Calculated properties

formula	case	method	remark	isotropic ⁶⁷Zn hyperfine coupling a [MHz]	axial ⁶⁷Zn hyperfine coupling b (A∥ = a + 2b) [MHz]
zincite (ZnO)	Zn-site Pd (Pd_Zn), charge +2, spin 1, about C3v symmetry, nucleus: Zn with 4 O at 1.92 to 2.06 Å, 3.02 Å from the atom with the most spin, mean of 3 alike	PBEsol on HSE06 geometries	the isotropic part lacks core polarization	-2.91	0.04